First-principles data

BaSr3Al8 (Pmm2) was studied in r²SCAN, where its calculated density equals 3.32 g/cm^3, its E_hull (compound itself excluded from the hull) equals 9 meV per atom, its cohesive energy (E_coh) equals 3.30 eV per atom and its Fermi-level density of states equals 0.14 per eV per atom.
ThCr2Si2-type SrPd2Sb2 (I4/mmm) was studied in r2SCAN+rVV10, where its calculated density equals 7.71 g/cm^3, its E_hull (compound itself excluded from the hull) equals 15 meV per atom, its cohesive energy (E_coh) equals 4.10 eV per atom and its Fermi-level density of states equals 0.35 per eV per atom.
tetragonal SrAl6 intermetallic (P42/mnm) was studied in r²SCAN, where its calculated density equals 2.91 g/cm^3, its cohesive energy (E_coh) equals 3.44 eV per atom and its Fermi-level density of states equals 0.287 per eV per atom.
tetragonal Sm2Cu3Sn6 intermetallic (I4mm) was studied in r²SCAN, where its calculated density equals 7.95 g/cm^3, its E_hull (compound itself excluded from the hull) equals 8 meV per atom and its Fermi-level density of states equals 0.31 per eV per atom.